Calculated properties

r2SCAN gives Fr2PuO4 in I4/mmm an electron density of states mass of 6.8 m_e, an effective density of conduction states at 300 K of 4.4e+20 per cm³, a distance to the next conduction band of its spin of 0.16 eV, a hole mass of 4.6 m_e, a hole density of states mass of 6.4 m_e and an effective density of valence states at 300 K of 4e+20 per cm³.
r2SCAN gives K2TlNbO4 in Fmm2 an energy above hull of 71 meV/atom, a cohesive energy of 4.81 eV/atom, a density of 4.24 g/cm³ and a formation energy with spin-orbit coupling of -2.098 eV/atom.